Compound	Space group	Theory	me* [m_0]
Na2SnPbI6	P4/mmm	DFT-PBE	0.10